DFT results

| compound | space group | system | functional | remark | result |
|---|---|---|---|---|---|
| alpha-Al2O3 | R-3c | Cl on O's site next to a vacancy of Al, charge +1, spin 1/2, about C1 symmetry, nucleus: O with 4 Al at 1.87 to 2.00 Å, 2.33 Å from the atom with the most spin | r2SCAN on HSE06 geometries | the ground state is unsure | ¹⁷O quadrupole coupling constant 2.19 MHz; net unpaired spin inside the atomic Voronoi polyhedron 0.067 electrons |
| an O vacancy holding one H in amorphous In-Ga-Zn oxide (In:Ga:Zn = 1:4:1) | - | - | DD-PBE0 | a learned potential made the glass; not checked against measurements | σ over sites of the lowest single-hop barrier for metal-bonded H to hydroxyl, charge +1 0.16 eV; lowest single-hop barrier, standard deviation over sites (q = +1, H moves among the metals) 0.76 eV |